* ordered Ga0.25In0.75N (P-43m, No. 215): PBEsol lowest zone-center optical phonon frequency (negative if imaginary) 118.0 1/cm